DFT results

| Crystal | Case | Method | Remark | Density of states within about 0.4 eV of the Fermi level [states/eV per atom] | Spin polarisation near the Fermi level [%] | Net spin moment of the cell [μB] | Largest spin moment on one atom [μB] |
|---|---|---|---|---|---|---|---|
| B2 MnPd | substitutional tin impurity at the palladium site, substituted fraction x = 1/16 | MS0 | not the ground state | 0.433 | -25.42 | 73.04 | 4.185 |